Simulation summary

transition-state theory on rev-vdW-DF2//r2SCAN+rVV10 predicts that the reaction O-H* + MoCl5 → O-MoCl4* + HCl at a full inhibitor layer of butanoic acid (bound by nPrCOOH + OH* → C4H7O2* + H2O; 3.4 per nm²) on amorphous SiO2 with 4.1 OH/nm² (surface cell area 1.45 nm², p = 10 Pa) (remark: not checked against measurements; an unconfirmed saddle; one patch of a glass that a learned potential made; the slab has a lower form; with estimated vibrations) has a log10 of the rate constant of the reaction from the adsorbed state in s⁻¹ (400 °C) of -7.9.
transition-state theory on ωB97M-V//r2SCAN+rVV10 predicts that the reaction N-H* + Hf(MeCp)2Me(OMe) → N-Hf(MeCp)2(OMe)* + CH4 (Hf(MeCp)2Me(OMe) = methoxo(methyl)bis(methylcyclopentadienyl)hafnium) at a full inhibitor layer of acetylacetone (enol) (bound by Hacac + NH2* → C5H7O2* + NH3; 3.4 per nm²) on amorphous Si3N4 with 4.3 NH2 and 4.3 NH per nm² (1.16 nm² cell, gas at 10 Pa) (remark: not checked against measurements; from a constrained structure, not a true saddle; its edge-sharing tetrahedra may be unusually reactive; one patch of a glass that a learned potential made; the slab has a lower form; with estimated vibrations) has a log10 of the rate constant of the reaction from the adsorbed state in s⁻¹ (250 °C) of -65.6.